Relaxed structures from a DFT study of interstitial O near the interface of SiO2 on Si0.75Ge0.25(001) strained to Si

They can include metastable forms and reference structures, such as a clean host or a free molecule. Learned potentials proposed many of the starting structures, and made any amorphous part.

A periodic cell (Ge20H6O70Si113), relaxed in r2SCAN:
209
Lattice="10.8886 0 0 0 10.8886 0 0.5327 0.1803 30.2467" pbc="T T T"
O 2.817 8.201 0.146
O 8.33 2.714 0.247
Si 4.395 4.126 0.632
Si 1.655 7.11 0.588
Si 3.938 9.324 0.622
Si 1.278 1.286 0.699
Si 9.143 9.105 0.746
Si 7.25 1.571 0.754
Si 9.441 3.787 0.836
Si 7.457 7.381 0.759
Si 2.812 5.425 1.843
Si 5.586 8.211 1.936
Si 2.83 0.048 1.957
Si 5.685 2.778 2.041
Si 8.325 5.531 1.968
Si 0.101 8.211 1.963
Si 8.296 10.857 2.087
Si 0.057 2.621 2.17
Si 4.223 1.409 3.314
Si 1.51 4.079 3.316
Si 4.212 6.783 3.251
Si 1.481 9.562 3.333
Si 7.006 4.154 3.391
Si 9.712 6.81 3.372
Si 6.862 9.556 3.402
Si 9.626 1.283 3.507
Si 2.885 8.184 4.643
Si 2.891 2.767 4.702
Ge 5.546 5.455 4.735
Si 8.311 8.194 4.704
Ge 5.522 0.032 4.78
Si 8.326 2.762 4.769
Ge 0.154 5.419 4.759
Ge 0.14 10.829 4.831
Ge 1.539 1.399 6.142
Si 4.209 4.084 6.147
Ge 1.556 6.846 6.119
Ge 6.963 6.842 6.137
Si 4.174 9.507 6.131
Ge 6.952 1.415 6.167
Si 9.678 4.061 6.173
Si 9.632 9.482 6.181
Si 0.149 2.73 7.549
Si 5.573 2.765 7.54
Si 8.323 5.433 7.516
Si 2.895 5.462 7.526
Si 0.138 8.16 7.525
Si 5.567 8.201 7.518
Si 2.868 10.88 7.524
Si 8.321 10.893 7.535
Si 4.213 1.388 8.861
Si 9.668 1.37 8.914
Si 1.537 4.088 8.871
Si 6.974 4.085 8.898
Si 4.236 6.835 8.904
Si 9.675 6.793 8.873
Si 1.508 9.517 8.881
Si 6.949 9.538 8.879
Si 2.917 2.773 10.24
Si 8.324 8.166 10.212
Si 8.329 2.746 10.29
Ge 11.026 5.404 10.264
Ge 5.609 5.45 10.292
Si 2.879 8.2 10.27
Ge 5.566 10.916 10.25
Ge 11.033 10.862 10.293
Ge 1.572 1.416 11.638
Si 9.634 9.463 11.638
Ge 6.926 1.411 11.703
Si 4.248 4.083 11.69
Si 9.683 4.062 11.705
Ge 1.537 6.788 11.667
Ge 7.022 6.832 11.706
Si 4.217 9.568 11.658
Si 11.066 2.714 13.045
Si 10.973 8.098 13.013
Si 5.593 8.235 13
Si 8.27 10.813 12.979
Si 2.936 0.082 13.054
Si 2.927 5.433 13.072
Si 8.386 5.432 13.118
Si 5.579 2.801 13.151
Si 1.483 9.527 14.181
Si 9.643 1.274 14.259
Si 1.585 4.035 14.414
Si 4.282 6.892 14.373
Si 6.95 9.503 14.427
Si 7.012 4.132 14.52
Si 9.71 6.777 14.544
Si 4.257 1.423 14.55
Si 2.937 8.401 15.574
Si 10.946 10.714 15.562
Si 8.407 2.623 15.715
Ge 5.756 5.722 15.847
Si 8.293 8.166 15.839
Si 3.038 2.927 15.936
Ge 11.119 5.331 15.862
Ge 5.723 10.961 15.876
O 1.092 0.845 16.323
O 1.958 7.752 16.721
Si 10.084 3.564 17.003
Si 4.083 9.757 17.041
Si 4.225 4.531 17.078
Si 9.52 9.657 17.098
Si 7.421 1.111 17.184
O 2.326 2.595 17.441
Si 1.692 6.33 17.424
Si 0.822 1.962 17.464
Ge 6.891 7.158 17.514
O 3.071 5.521 17.712
H 3.142 10.694 17.712
O 8.494 10.839 17.667
O 5.055 3.832 18.29
H 9.652 3.965 18.356
O 10.176 8.825 18.364
O 6.898 1.925 18.503
Si 5.314 8.586 18.605
O 0.337 1.171 18.791
O 1.029 6.746 18.834
Si 6.336 3.316 19.115
O 7.519 4.427 19.171
O 9.454 6.401 19.264
Si 10.597 7.547 19.292
Si 7.894 5.995 19.41
O 5.936 9.846 19.482
O 4.672 7.571 19.741
Si 10.892 1.217 20.368
O 5.818 3.061 20.609
O 9.293 1.168 20.706
O 10.923 8.117 20.767
O 0.629 2.59 20.913
O 4.582 0.776 21.012
O 7.612 6.316 20.986
Si 5.598 10.411 20.969
O 0.649 10.757 21.008
O 3.219 2.985 21.223
Si 4.482 7.684 21.356
Si 4.664 2.331 21.465
O 1.531 4.962 21.638
O 6.982 10.927 21.602
O 2.954 7.284 21.705
Si 10.863 9.445 21.683
Si 1.743 3.345 21.796
O 4.881 9.201 21.784
Si 8.541 0.291 21.859
O 9.289 9.747 21.942
O 5.413 6.674 22.198
Si 6.903 6.106 22.428
Si 2.266 6.082 22.544
O 6.895 4.545 22.877
O 5.143 2.512 23.005
O 0.735 9.187 23.078
O 8.689 1.052 23.269
O 1.508 2.812 23.3
O 3.418 5.268 23.339
O 7.59 6.957 23.625
O 1.282 6.692 23.664
Si 6.127 3.49 23.847
H 1.942 3.242 24.044
Si 0.591 8.043 24.208
O 9.934 7.719 24.438
Si 8.047 1.234 24.734
O 7.131 2.568 24.713
O 5.263 4.359 24.905
Si 3.858 5.141 24.878
Si 8.508 7.208 24.934
O 7.172 10.799 25.124
O 2.68 4.234 25.534
O 4.002 6.595 25.554
O 1.247 8.544 25.581
O 8.675 5.809 25.75
O 9.276 1.46 25.76
O 7.915 8.363 25.912
O 5.402 8.852 25.944
H 2.739 10.554 25.987
Si 6.854 9.568 26.141
O 0.721 2.703 26.406
Si 4.508 7.683 26.646
Si 2.083 9.423 26.652
Si 1.999 3.586 26.847
Si 10.117 2.251 26.885
O 9.32 3.624 27.236
Si 8.94 5.205 27.23
O 3.215 8.423 27.283
O 3.101 2.645 27.559
O 6.908 10.212 27.634
O 5.273 4.179 27.652
O 1.612 4.806 27.822
O 5.372 6.859 27.753
O 1.079 9.997 27.785
O 10.162 6.049 27.914
O 5.353 1.472 27.971
O 10.31 1.204 28.114
O 7.58 5.394 28.076
Si 4.549 2.846 28.245
Si 5.995 5.476 28.33
Si 6.143 0.257 28.711
Si 0.559 5.561 28.782
Si 10.997 10.788 28.806
O 9.9 9.752 29.41
O 1.362 6.766 29.503
O 5.099 10.212 29.528
H 7.712 7.329 29.569
O 7.217 0.956 29.69
O 4.398 3.143 29.834
O 10.901 4.486 29.848
H 2.33 2.398 29.942
O 5.737 5.397 29.936
O 0.927 0.359 30.118

A periodic cell (Ge20H6O70Si113), relaxed in r2SCAN:
209
Lattice="10.8886 0 0 0 10.8886 0 0.5327 0.1803 30.2467" pbc="T T T"
O 2.823 8.201 0.15
O 8.336 2.713 0.256
Si 4.416 4.119 0.639
Si 1.664 7.11 0.596
Si 3.942 9.326 0.623
Si 1.282 1.294 0.712
Si 9.151 9.106 0.742
Si 7.257 1.571 0.768
Si 9.448 3.784 0.845
Si 7.463 7.379 0.756
Si 2.821 5.418 1.84
Si 5.589 8.207 1.934
Si 2.829 0.042 1.963
Si 8.327 5.528 1.97
Si 0.104 8.209 1.965
Si 5.691 2.773 2.056
Si 8.302 10.851 2.091
Si 0.056 2.617 2.185
Si 4.223 1.401 3.317
Si 1.516 4.076 3.316
Si 4.215 6.775 3.251
Si 1.48 9.555 3.342
Si 7.01 4.151 3.398
Si 9.713 6.807 3.372
Si 6.864 9.549 3.401
Si 9.624 1.275 3.515
Si 2.882 8.169 4.645
Si 2.889 2.758 4.701
Ge 5.543 5.447 4.738
Si 8.309 8.186 4.703
Si 8.321 2.751 4.773
Ge 0.153 5.412 4.754
Ge 0.136 10.822 4.838
Ge 5.519 10.908 4.779
Ge 1.535 1.397 6.143
Si 4.206 4.069 6.148
Ge 1.552 6.827 6.126
Ge 6.959 6.835 6.136
Si 4.168 9.493 6.126
Ge 6.944 1.401 6.168
Si 9.676 4.055 6.164
Si 9.625 9.471 6.183
Si 0.14 2.729 7.545
Si 5.563 2.747 7.541
Si 2.888 5.434 7.533
Si 8.318 5.419 7.506
Si 11.018 8.146 7.523
Si 5.557 8.188 7.513
Si 2.857 10.864 7.514
Si 8.31 10.878 7.538
Si 4.197 1.363 8.854
Si 9.661 1.367 8.899
Si 1.52 4.07 8.889
Si 6.971 4.07 8.885
Si 4.229 6.816 8.895
Si 9.666 6.775 8.867
Si 1.496 9.506 8.874
Si 6.93 9.522 8.881
Si 2.887 2.716 10.244
Si 8.307 8.142 10.199
Si 8.327 2.738 10.276
Ge 5.6 5.426 10.276
Ge 11.021 5.413 10.277
Si 2.869 8.183 10.253
Ge 5.547 10.901 10.255
Ge 11.013 10.852 10.278
Si 4.223 4.047 11.645
Si 9.6 9.463 11.609
Ge 1.543 1.354 11.676
Ge 6.921 1.403 11.681
Si 9.684 4.048 11.694
Ge 1.525 6.821 11.684
Ge 7.018 6.796 11.696
Si 4.197 9.528 11.657
Si 11.046 2.697 13.049
Si 2.904 5.39 13.02
Si 5.601 8.221 12.986
Si 10.946 8.16 13.014
Si 8.234 10.789 12.962
Si 5.552 2.776 13.102
Si 8.39 5.413 13.111
Si 2.923 10.879 13.105
Si 9.608 1.242 14.226
Si 4.303 6.795 14.322
Si 1.581 4.026 14.389
Si 1.365 9.546 14.359
Si 6.918 9.492 14.445
Si 4.258 1.371 14.506
Si 6.971 4.108 14.462
Si 9.709 6.815 14.503
Si 2.98 8.321 15.429
Si 8.307 2.564 15.62
Si 10.947 10.945 15.733
Si 3.087 2.894 15.848
Ge 0.292 5.442 15.773
Ge 5.808 5.727 15.838
Si 8.332 8.208 15.828
Ge 5.611 10.879 15.92
O 0.88 1.237 16.431
Si 9.944 3.685 16.786
Si 4.252 4.516 17.011
Si 3.919 9.578 17.096
Si 9.523 9.723 17.119
Si 7.362 1.099 17.202
O 2.534 2.533 17.365
Ge 6.955 7.168 17.508
O 3.111 5.542 17.61
Si 0.875 2.494 17.661
H 2.917 10.515 17.674
O 8.426 10.83 17.695
H 9.265 4.332 17.912
Si 1.492 5.48 17.868
O 5.111 3.86 18.224
O 10.179 8.851 18.351
O 6.912 1.956 18.514
O 1.063 4.088 18.549
Si 5.319 8.534 18.623
O 1.113 6.857 18.654
O 0.358 1.51 18.869
Si 6.336 3.346 19.123
Si 10.668 7.566 19.233
O 7.515 4.453 19.266
O 9.534 6.404 19.268
Si 7.965 6.01 19.432
O 5.859 9.86 19.449
O 4.749 7.505 19.771
Si 10.864 1.315 20.405
O 5.743 3.085 20.584
O 9.254 1.177 20.686
O 11.038 8.131 20.699
O 0.63 10.791 20.91
O 4.571 0.78 21.036
O 7.675 6.388 20.995
Si 5.575 10.412 20.959
O 0.511 2.586 21.212
O 3.157 2.957 21.257
Si 4.521 7.66 21.378
Si 4.622 2.342 21.47
Si 10.891 9.468 21.598
O 6.978 10.891 21.571
O 1.522 4.971 21.726
O 2.993 7.256 21.705
Si 8.541 0.253 21.817
O 4.877 9.193 21.776
O 9.301 9.71 21.834
Si 1.723 3.353 21.918
O 5.466 6.683 22.24
Si 6.968 6.128 22.432
Si 2.289 6.096 22.589
O 6.954 4.557 22.847
O 5.148 2.553 22.994
O 0.742 9.232 23.011
O 8.71 0.958 23.256
O 3.447 5.284 23.379
O 1.614 2.865 23.451
O 7.66 6.97 23.631
O 1.333 6.764 23.697
Si 6.171 3.507 23.815
H 2.108 3.311 24.146
Si 0.63 8.131 24.185
O 9.983 7.795 24.471
Si 8.08 1.22 24.71
O 7.176 2.562 24.652
O 5.339 4.385 24.895
Si 3.925 5.153 24.904
Si 8.565 7.238 24.944
O 7.191 10.812 25.155
O 1.313 8.691 25.522
O 2.767 4.242 25.591
O 4.058 6.608 25.573
O 9.316 1.476 25.724
O 8.742 5.833 25.747
O 7.937 8.37 25.929
O 5.425 8.869 25.978
H 2.831 10.636 26.092
Si 6.881 9.576 26.164
O 0.751 2.719 26.415
Si 4.53 7.698 26.672
Si 2.131 9.483 26.666
Si 10.14 2.26 26.865
Si 2.031 3.589 26.871
O 9.338 3.629 27.223
Si 8.962 5.21 27.224
O 3.221 8.429 27.286
O 3.108 2.631 27.598
O 5.27 4.186 27.659
O 6.939 10.209 27.662
O 1.631 4.809 27.841
O 5.379 6.871 27.791
O 1.097 10.008 27.796
O 10.172 6.046 27.939
O 5.38 1.475 27.967
O 7.587 5.396 28.047
O 10.313 1.207 28.094
Si 4.568 2.842 28.254
Si 6.008 5.477 28.335
Si 6.157 0.259 28.721
Si 0.572 5.557 28.798
Si 11.004 10.802 28.802
O 9.91 9.763 29.411
O 1.368 6.767 29.516
O 5.1 10.22 29.531
H 7.718 7.323 29.567
O 7.219 0.958 29.71
O 4.432 3.127 29.846
O 10.92 4.479 29.865
O 5.772 5.381 29.944
H 2.354 2.42 29.98
O 0.924 0.388 30.115

A periodic cell (Ge20H6O70Si113), relaxed in HSE06:
209
Lattice="10.8886 0 0 0 10.8886 0 0.5327 0.1803 30.2467" pbc="T T T"
O 2.825 8.2 0.173
O 8.332 2.721 0.272
Si 1.665 7.106 0.605
Si 3.946 9.321 0.643
Si 1.29 1.283 0.721
Si 4.406 4.127 0.652
Si 7.256 1.575 0.773
Si 7.466 7.389 0.781
Si 9.159 9.113 0.759
Si 9.447 3.788 0.854
Si 2.82 5.428 1.859
Si 2.831 0.042 1.978
Si 8.328 5.535 1.983
Si 0.105 8.21 1.975
Si 5.59 8.211 1.954
Si 5.687 2.778 2.059
Si 8.299 10.859 2.098
Si 0.057 2.615 2.183
Si 4.216 1.416 3.325
Si 1.508 4.082 3.321
Si 4.209 6.788 3.265
Si 1.476 9.563 3.348
Si 7.002 4.163 3.4
Si 9.705 6.821 3.38
Si 6.86 9.563 3.409
Si 9.616 1.29 3.519
Si 2.882 2.775 4.71
Ge 5.537 5.46 4.745
Si 2.877 8.186 4.652
Si 8.303 8.204 4.708
Ge 5.513 0.038 4.784
Si 8.316 2.771 4.773
Ge 0.147 5.426 4.757
Ge 0.128 10.835 4.84
Ge 1.519 1.416 6.148
Ge 1.541 6.851 6.125
Ge 6.948 6.858 6.142
Si 4.157 9.518 6.132
Ge 6.934 1.428 6.168
Si 4.193 4.095 6.156
Si 9.663 4.078 6.167
Si 9.612 9.494 6.189
Si 5.552 2.775 7.541
Si 11.014 2.757 7.548
Si 8.309 5.445 7.51
Si 2.872 5.467 7.535
Si 5.544 8.216 7.518
Si 11.008 8.17 7.523
Si 2.845 10.887 7.519
Si 8.296 10.908 7.536
Si 4.181 1.4 8.85
Si 9.637 1.402 8.898
Si 1.509 4.101 8.885
Si 6.955 4.102 8.886
Si 9.654 6.807 8.866
Si 4.203 6.856 8.898
Si 1.482 9.53 8.877
Si 6.917 9.558 8.879
Si 2.878 2.762 10.24
Si 8.299 8.182 10.191
Ge 5.515 10.929 10.248
Si 8.301 2.769 10.283
Ge 11.008 5.441 10.275
Ge 5.576 5.463 10.266
Si 2.851 8.219 10.272
Ge 11 10.895 10.263
Si 9.593 9.513 11.597
Ge 1.54 1.395 11.655
Ge 6.869 1.443 11.679
Si 4.205 4.098 11.653
Si 9.658 4.089 11.694
Ge 1.508 6.836 11.696
Ge 6.974 6.86 11.669
Si 4.164 9.589 11.675
Si 8.193 10.821 12.933
Si 11.041 2.73 13.025
Si 10.944 8.215 12.998
Si 5.553 8.252 12.982
Si 5.507 2.817 13.121
Si 2.916 5.44 13.057
Si 8.334 5.47 13.066
Si 2.867 10.94 13.121
Si 9.589 1.272 14.166
Si 1.581 4.036 14.394
Si 6.949 4.162 14.437
Si 4.269 6.899 14.356
Si 9.645 6.884 14.426
Si 1.432 9.521 14.358
Si 6.883 9.532 14.415
Si 4.191 1.445 14.548
Si 8.346 2.647 15.568
Si 10.85 10.833 15.603
Ge 11.137 5.511 15.661
Si 2.824 8.189 15.683
Ge 5.767 5.747 15.83
Si 8.261 8.226 15.812
Ge 5.597 10.938 15.88
Si 3.022 2.955 15.977
O 0.76 1.186 16.31
Si 9.747 4.027 16.79
Si 7.312 1.209 17.11
Si 4.202 4.614 17.084
Si 1.81 6.608 17.085
Si 3.983 9.631 17.075
Si 9.402 9.775 17.099
O 2.385 2.541 17.485
H 8.789 4.896 17.481
Ge 6.938 7.16 17.525
O 2.999 5.612 17.61
O 8.377 10.956 17.627
Si 0.876 1.995 17.689
H 3.029 10.561 17.744
O 10.684 3.184 17.844
O 6.814 2.087 18.385
O 5.041 4.063 18.368
O 1.075 7.239 18.388
O 9.966 8.979 18.42
Si 5.321 8.559 18.621
O 0.582 0.997 18.91
Si 6.314 3.432 19.13
Si 10.636 7.701 19.174
O 7.548 4.472 19.307
O 9.607 6.443 19.253
Si 8.034 6.028 19.441
O 5.926 9.833 19.477
O 4.694 7.543 19.756
Si 11.004 1.154 20.451
O 5.803 3.048 20.593
O 11.099 8.173 20.647
O 9.395 1.066 20.707
O 0.656 2.576 20.956
O 7.782 6.379 21.021
Si 5.66 10.363 20.987
O 4.665 0.735 21.081
O 0.771 10.761 21.191
O 3.242 2.898 21.281
Si 4.548 7.641 21.372
Si 4.709 2.297 21.494
O 7.08 10.825 21.572
O 1.614 4.928 21.667
Si 10.974 9.39 21.702
Si 1.78 3.311 21.841
O 3.033 7.239 21.764
O 4.956 9.151 21.806
Si 8.632 0.189 21.851
O 9.39 9.651 21.937
O 5.512 6.621 22.156
Si 7.013 6.107 22.424
Si 2.353 6.029 22.591
O 6.998 4.542 22.863
O 5.229 2.514 23.011
O 0.807 9.047 23.09
O 8.758 0.947 23.263
O 1.523 2.805 23.348
O 3.513 5.213 23.365
O 1.369 6.6 23.73
O 7.635 6.955 23.655
Si 6.228 3.488 23.832
H 1.975 3.223 24.085
Si 0.654 7.946 24.251
O 10.002 7.618 24.48
Si 8.125 1.2 24.718
O 7.243 2.552 24.664
O 5.37 4.335 24.913
Si 3.957 5.102 24.903
Si 8.55 7.186 24.968
O 7.225 10.801 25.158
O 2.777 4.212 25.574
O 4.095 6.564 25.56
O 1.287 8.49 25.614
O 9.36 1.442 25.73
O 8.662 5.791 25.793
O 7.989 8.377 25.922
O 5.472 8.827 25.957
H 2.759 10.519 25.99
Si 6.91 9.564 26.163
O 0.774 2.708 26.405
Si 4.577 7.657 26.652
Si 2.126 9.383 26.668
Si 10.175 2.232 26.869
Si 2.048 3.58 26.868
O 9.36 3.592 27.229
Si 8.964 5.167 27.254
O 3.278 8.394 27.277
O 3.123 2.631 27.602
O 5.3 4.16 27.678
O 6.929 10.203 27.658
O 1.638 4.793 27.84
O 5.435 6.835 27.763
O 1.129 9.952 27.809
O 10.187 6.016 27.924
O 5.37 1.459 28
O 10.368 1.172 28.084
O 7.618 5.336 28.124
Si 4.574 2.834 28.276
Si 6.032 5.449 28.355
Si 6.163 0.247 28.735
Si 0.583 5.543 28.799
Si 11.042 10.767 28.805
O 9.935 9.752 29.426
O 1.381 6.748 29.523
H 7.718 7.331 29.594
O 5.123 10.206 29.558
O 7.229 0.954 29.713
O 4.417 3.14 29.859
O 10.916 4.483 29.872
H 2.367 2.409 29.994
O 5.751 5.389 29.955
O 0.963 0.365 30.109

A periodic cell (Ge20H6O70Si113, charge -1, net moment 1 μB), relaxed in HSE06:
209
Lattice="10.8886 0 0 0 10.8886 0 0.5327 0.1803 30.2467" pbc="T T T"
O 2.83 8.198 0.174
O 8.331 2.719 0.282
Si 1.672 7.106 0.618
Si 3.946 9.323 0.648
Si 1.289 1.288 0.721
Si 4.423 4.129 0.651
Si 7.257 1.573 0.787
Si 7.474 7.385 0.786
Si 9.163 9.114 0.763
Si 9.444 3.786 0.87
Si 2.834 5.425 1.859
Si 2.825 0.037 1.981
Si 8.329 5.531 1.996
Si 0.11 8.208 1.982
Si 5.596 8.209 1.953
Si 5.689 2.775 2.068
Si 8.305 10.854 2.107
Si 0.061 2.613 2.191
Si 4.22 1.404 3.327
Si 1.521 4.075 3.323
Si 4.221 6.782 3.267
Si 7.007 4.153 3.411
Si 9.716 6.812 3.388
Si 1.482 9.555 3.358
Si 6.868 9.553 3.414
Si 9.627 1.28 3.526
Si 2.89 2.762 4.711
Si 2.887 8.174 4.655
Si 8.312 8.191 4.713
Si 8.324 2.757 4.779
Ge 0.161 5.414 4.762
Ge 5.545 5.451 4.753
Ge 5.52 10.914 4.788
Ge 0.137 10.825 4.85
Ge 1.557 6.836 6.132
Ge 6.962 6.842 6.148
Si 4.169 9.498 6.137
Ge 1.536 1.403 6.155
Ge 6.946 1.408 6.175
Si 4.204 4.075 6.157
Si 9.677 4.059 6.17
Si 9.624 9.476 6.193
Si 5.562 2.755 7.545
Si 2.889 5.445 7.538
Si 8.323 5.423 7.512
Si 5.557 8.196 7.524
Si 11.019 8.152 7.528
Si 2.859 10.867 7.523
Si 8.31 10.884 7.544
Si 0.138 2.738 7.553
Si 4.199 1.372 8.855
Si 9.66 1.372 8.902
Si 1.519 4.087 8.888
Si 6.971 4.077 8.887
Si 4.228 6.824 8.904
Si 9.668 6.783 8.869
Si 1.495 9.509 8.879
Si 6.932 9.531 8.887
Si 2.884 2.734 10.229
Si 8.309 8.146 10.199
Si 8.323 2.742 10.275
Ge 5.604 5.434 10.281
Ge 11.023 5.428 10.284
Si 2.867 8.189 10.26
Ge 5.543 10.907 10.258
Ge 11.013 10.861 10.28
Si 4.219 4.053 11.639
Si 9.604 9.465 11.61
Ge 1.554 1.375 11.66
Ge 6.919 1.409 11.685
Si 9.675 4.058 11.689
Ge 1.524 6.83 11.702
Ge 7.014 6.816 11.701
Si 4.19 9.542 11.659
Si 11.039 2.702 13.027
Si 2.92 5.4 13.026
Si 5.57 8.212 12.989
Si 10.958 8.192 13.032
Si 8.229 10.783 12.958
Si 5.542 2.781 13.101
Si 8.384 5.421 13.106
Si 2.898 10.893 13.088
Si 9.613 1.241 14.205
Si 4.262 6.844 14.333
Si 1.577 4.023 14.362
Si 6.958 4.118 14.45
Si 6.899 9.49 14.43
Si 1.427 9.555 14.359
Si 4.252 1.361 14.494
Si 9.71 6.822 14.488
Si 8.299 2.562 15.582
Si 2.792 8.142 15.58
Ge 0.283 5.43 15.748
Si 10.951 10.925 15.699
Si 3.068 2.889 15.825
Ge 5.776 5.735 15.812
Si 8.309 8.194 15.803
Ge 5.581 10.851 15.923
O 0.85 1.202 16.451
Si 9.93 3.672 16.746
Si 4.238 4.503 16.991
Si 3.896 9.526 17.059
Si 9.508 9.711 17.07
Si 7.349 1.086 17.152
O 2.499 2.536 17.332
Ge 6.93 7.162 17.49
Si 0.845 2.488 17.638
O 3.098 5.502 17.626
O 8.417 10.821 17.648
H 2.949 10.477 17.704
Si 1.476 5.456 17.844
H 9.248 4.322 17.871
O 5.108 3.834 18.192
O 10.163 8.833 18.305
O 6.916 1.947 18.474
O 1.03 4.076 18.533
O 1.088 6.83 18.634
Si 5.295 8.532 18.605
O 0.342 1.529 18.876
Si 6.334 3.326 19.083
O 7.503 4.44 19.249
Si 10.65 7.558 19.19
O 9.513 6.405 19.259
Si 7.948 5.998 19.402
O 5.851 9.846 19.449
O 4.759 7.501 19.778
Si 10.857 1.323 20.402
O 5.738 3.061 20.548
O 9.251 1.189 20.707
O 11.025 8.14 20.653
Si 5.57 10.401 20.946
O 0.617 10.794 20.898
O 4.565 0.767 21.037
O 7.666 6.359 20.978
O 0.515 2.573 21.236
O 3.162 2.95 21.263
Si 4.628 2.331 21.446
Si 4.534 7.659 21.375
Si 10.878 9.463 21.558
O 6.972 10.885 21.564
O 3.01 7.242 21.711
Si 8.533 0.244 21.808
O 1.529 4.957 21.752
O 4.874 9.193 21.78
O 9.291 9.704 21.809
Si 1.731 3.34 21.926
O 5.486 6.704 22.257
Si 6.981 6.129 22.42
Si 2.298 6.094 22.592
O 6.946 4.565 22.86
O 5.161 2.546 22.968
O 0.721 9.22 22.976
O 8.7 0.918 23.265
O 3.451 5.29 23.395
O 1.636 2.85 23.461
O 7.705 6.957 23.615
O 1.338 6.772 23.691
Si 6.166 3.498 23.802
H 2.106 3.319 24.151
Si 0.639 8.143 24.165
O 10.005 7.804 24.507
O 7.177 2.554 24.634
Si 8.078 1.216 24.708
O 5.321 4.343 24.898
Si 3.929 5.143 24.912
Si 8.579 7.243 24.94
O 7.185 10.823 25.186
O 1.347 8.733 25.476
O 2.756 4.258 25.606
O 4.091 6.591 25.585
O 9.317 1.492 25.713
O 8.752 5.848 25.761
O 7.931 8.376 25.913
O 5.426 8.867 26.003
H 2.858 10.648 26.134
Si 6.88 9.579 26.179
O 0.758 2.717 26.43
Si 4.535 7.687 26.682
Si 2.138 9.484 26.66
Si 10.142 2.259 26.861
Si 2.034 3.591 26.883
O 9.346 3.633 27.22
Si 8.973 5.215 27.23
O 3.212 8.41 27.274
O 3.124 2.642 27.6
O 5.298 4.179 27.672
O 6.932 10.205 27.68
O 5.378 6.864 27.806
O 1.083 9.989 27.781
O 1.627 4.794 27.867
O 10.184 6.04 27.95
O 5.376 1.472 27.999
O 10.31 1.19 28.075
O 7.599 5.403 28.051
Si 4.576 2.848 28.269
Si 6.022 5.475 28.347
Si 6.159 0.257 28.744
Si 0.575 5.551 28.821
Si 11.009 10.797 28.794
O 9.926 9.767 29.431
O 1.379 6.752 29.54
H 7.736 7.321 29.599
O 5.109 10.22 29.56
O 7.221 0.959 29.726
O 4.426 3.151 29.852
O 10.907 4.487 29.887
H 2.39 2.418 30.012
O 5.787 5.379 29.953
O 0.949 0.402 30.083
